Crystal  Space group  Method  Result
monoclinic C₁₀H₁₆N₂O₄  P2₁/c  r2SCAN+rVV10  carbon 2p occupation number per atom 2.8; C 2p-band center vs. VBM (occupied states) -4.47 eV; hydrogen 1s occupation number per atom 0.7; H 1s-band center vs. VBM (occupied states) -4.92 eV; oxygen 2p occupation number per atom 4.7; O 2p-band center vs. VBM (occupied states) -3.17 eV
tetragonal Ba₂Br₂Cu₃O₄  I4/mmm  r2SCAN+U  bromine 4p occupation number per atom 5.7; Br 4p-band center vs. VBM (occupied states) -2.74 eV
Mn5Fe5Ga2  C2/m  DFT-r2SCAN  gallium 4p occupation number per atom 2.7; normalized first moment of the occupied Ga 4p projected density of states about EF -3.86 eV
monoclinic AgCuF₆In  C2/c  r2SCAN+U  indium 5p occupation number per atom 0.5; In 5p-band center vs. VBM (occupied states) -5.20 eV; fluorine 2p occupation number per atom 5.6; F 2p-band center vs. VBM (occupied states) -4.34 eV
monoclinic Br₆InNa₃Rb₂  C2/m  r2SCAN+rVV10  rubidium 4p occupation number per atom 6.0; Rb 4p-band center vs. VBM (occupied states) -10.19 eV; indium 5s occupation number per atom 1.9; In 5s-band center vs. VBM (occupied states) -2.43 eV; indium 5p occupation number per atom 0.9; bromine 4p occupation number per atom 5.7
orthorhombic KNaPdTe₂  Cmc2₁  r2SCAN+rVV10  tellurium 5p occupation number per atom 4.7; Te 5p-band center vs. VBM (occupied states) -2.06 eV
monoclinic C₄Hf₂NbTa  P2/m  DFT-r2SCAN  hafnium 5d occupation number per atom 2.8; tantalum 5d occupation number per atom 3.6; niobium 4d occupation number per atom 3.8; carbon 2p occupation number per atom 3.3; normalized first moment of the occupied C 2p projected density of states about EF -4.03 eV
Co2V2O7  P21/c  r2SCAN+U  cobalt 3d occupation number per atom 7.1; Co 3d-band center vs. VBM (occupied states) -2.55 eV; vanadium 3d occupation number per atom 2.9; V 3d-band center vs. VBM (occupied states) -3.92 eV; oxygen 2p occupation number per atom 4.9; O 2p-band center vs. VBM (occupied states) -3.27 eV
BaCaZn2Ga2  P-3m1  DFT-r2SCAN  gallium 4p occupation number per atom 3.4; normalized first moment of the occupied Ga 4p projected density of states about EF -1.70 eV
Sc3AuZn  Cmcm  DFT-r2SCAN  scandium 3d occupation number per atom 2.0; normalized first moment of the occupied Sc 3d projected density of states about EF -1.62 eV; gold 5d occupation number per atom 9.5; normalized first moment of the occupied Au 5d projected density of states about EF -5.28 eV; zinc 3d occupation number per atom 9.9; normalized first moment of the occupied Zn 3d projected density of states about EF -7.39 eV
La5Au4Ga  P4/mmm  DFT-r2SCAN  lanthanum 5d occupation number per atom 2.2; normalized first moment of the occupied La 5d projected density of states about EF -2.34 eV; lanthanum 4f occupation number per atom 0.2; normalized first moment of the occupied La 4f projected density of states about EF -1.87 eV; gold 5d occupation number per atom 9.6; normalized first moment of the occupied Au 5d projected density of states about EF -4.85 eV
hexagonal AgPrSn  P6₃mc  DFT-r2SCAN  praseodymium 5d occupation number per atom 2.2; normalized first moment of the occupied Pr 5d projected density of states about EF -2.35 eV; silver 4d occupation number per atom 9.7; normalized first moment of the occupied Ag 4d projected density of states about EF -5.28 eV; tin 5s occupation number per atom 1.4; normalized first moment of the occupied Sn 5s projected density of states about EF -7.70 eV
hexagonal PdRh₂Sn₃Y₃  P6̄2m  DFT-r2SCAN  tin 5s occupation number per atom 1.3; normalized first moment of the occupied Sn 5s projected density of states about EF -7.85 eV; tin 5p occupation number per atom 2.8; normalized first moment of the occupied Sn 5p projected density of states about EF -2.83 eV
orthorhombic Nb₂Si  Pnma  DFT-r2SCAN  niobium 4d occupation number per atom 4.3; normalized first moment of the occupied Nb 4d projected density of states about EF -2.45 eV; silicon 3p occupation number per atom 2.8; normalized first moment of the occupied Si 3p projected density of states about EF -3.56 eV
hexagonal Ag₃AuMg₃Zn₂  P6̄2m  DFT-r2SCAN  silver 4d occupation number per atom 9.9; normalized first moment of the occupied Ag 4d projected density of states about EF -5.27 eV; gold 5d occupation number per atom 9.8; normalized first moment of the occupied Au 5d projected density of states about EF -5.35 eV; zinc 3d occupation number per atom 10; normalized first moment of the occupied Zn 3d projected density of states about EF -7.74 eV
cubic AuCuInY  F4̄3m  DFT-r2SCAN  indium 5s occupation number per atom 1.2; normalized first moment of the occupied In 5s projected density of states about EF -6.07 eV; indium 5p occupation number per atom 2.6; normalized first moment of the occupied In 5p projected density of states about EF -2.83 eV
trigonal Ac₃Cu₂MnO₉  P3̄m1  r2SCAN+U  copper 3d occupation number per atom 9.0; Cu 3d-band center vs. VBM (occupied states) -4.39 eV; manganese 3d occupation number per atom 4.8; Mn 3d-band center vs. VBM (occupied states) -4.21 eV; actinium 6d occupation number per atom 1.0; Ac 6d-band center vs. VBM (occupied states) -3.19 eV
orthorhombic BrSSc  Pmmn  r2SCAN+rVV10  scandium 3d occupation number per atom 1.6; sulfur 3p occupation number per atom 4.8; S 3p-band center vs. VBM (occupied states) -1.98 eV; bromine 4p occupation number per atom 5.4; Br 4p-band center vs. VBM (occupied states) -1.98 eV
hexagonal CuMg₃PdY₃Zn  P6̄  DFT-r2SCAN  zinc 3d occupation number per atom 9.9; normalized first moment of the occupied Zn 3d projected density of states about EF -7.20 eV
tetragonal BiIn₂Pd₈  P4/mmm  DFT-r2SCAN  palladium 4d occupation number per atom 9.4; normalized first moment of the occupied Pd 4d projected density of states about EF -2.59 eV; indium 5s occupation number per atom 1.1; normalized first moment of the occupied In 5s projected density of states about EF -5.98 eV; indium 5p occupation number per atom 1.9; normalized first moment of the occupied In 5p projected density of states about EF -3.65 eV
monoclinic C₂Co₂O₇  C2  r2SCAN+U  cobalt 3d occupation number per atom 6.8; Co 3d-band center vs. VBM (occupied states) -4.25 eV; carbon 2p occupation number per atom 1.4; C 2p-band center vs. VBM (occupied states) -6.02 eV; oxygen 2p occupation number per atom 4.8; O 2p-band center vs. VBM (occupied states) -3.25 eV
Ca2Si9B36C  Cm  DFT-r2SCAN  silicon 3p occupation number per atom 2.6; normalized first moment of the occupied Si 3p projected density of states about EF -2.65 eV; boron 2p occupation number per atom 2.4; carbon 2p occupation number per atom 3.4; normalized first moment of the occupied C 2p projected density of states about EF -3.48 eV
LaAlF6  Fm-3m  DFT-r2SCAN  fluorine 2p occupation number per atom 5.6; F 2p-band center vs. VBM (occupied states) -1.31 eV
monoclinic AgO₈P₂W  C2/m  r2SCAN+U  silver 4d occupation number per atom 9.9; Ag 4d-band center vs. VBM (occupied states) -1.27 eV; tungsten 5d occupation number per atom 3.2; W 5d-band center vs. VBM (occupied states) -5.55 eV; phosphorus 3p occupation number per atom 1.0; P 3p-band center vs. VBM (occupied states) -6.71 eV